DFT results

r2SCAN+rVV10 predicts that monoclinic La6Ir2Te3Se in C2/m has a maximum ρλ over the transport axes of 88.6 ×10⁻¹⁶ Ω m².

DFT (r2SCAN) gives monoclinic EuCu2Sn2 in C2/m a maximum ρλ over the transport axes of 18.8 ×10⁻¹⁶ Ω m².

DFT (r2SCAN) predicts that orthorhombic CuZnAl in Imm2 has a maximum ρλ over the transport axes of 25.4 ×10⁻¹⁶ Ω m².

DFT (r2SCAN) gives Cr4Ni15Ga in P4/mmm a maximum ρλ over the transport axes of 27.3 ×10⁻¹⁶ Ω m² and a degree of spin polarization of the current of 31 %.

DFT (r2SCAN) gives tetragonal ZrFeNiSi2 in I-4m2 a maximum ρλ over the transport axes of 20.0 ×10⁻¹⁶ Ω m².

r2SCAN+U gives CuNiInF6 in P-31c a maximum ρλ over the transport axes of 266 ×10⁻¹⁶ Ω m².

r2SCAN+rVV10 predicts that monoclinic Ta7Te12 in C2/m has a maximum ρλ over the transport axes of 146 ×10⁻¹⁶ Ω m² and a degree of spin polarization of the current of 26 %.

DFT (r2SCAN) predicts that D024 HfPt3 in P63/mmc has a maximum ρλ over the transport axes of 93.9 ×10⁻¹⁶ Ω m².

DFT (r2SCAN) predicts that orthorhombic BaCuMg2S4 in Cmcm has a maximum ρλ over the transport axes of 134 ×10⁻¹⁶ Ω m².

DFT (r2SCAN) gives rhombohedral CaZrZn17 in R3m a maximum ρλ over the transport axes of 22.6 ×10⁻¹⁶ Ω m².

DFT (r2SCAN) gives Zr5TaGe4 in P4/m a maximum ρλ over the transport axes of 16.6 ×10⁻¹⁶ Ω m².

DFT (r2SCAN) predicts that tetragonal Y2Pt4Ge3Sb in P-4m2 has a maximum ρλ over the transport axes of 23.7 ×10⁻¹⁶ Ω m².